MACE-MPA-0 (machine-learned potential) predicts that SrAlInGe2O8 (P3) (remark: doubtful: the cell and its end members may not have kept one structure) has an energy relative to the composition-weighted average of SrAl<sub>2</sub>Ge<sub>2</sub>O<sub>8</sub> and SrIn<sub>2</sub>Ge<sub>2</sub>O<sub>8</sub> in their P-3 forms of 29.30 meV/atom.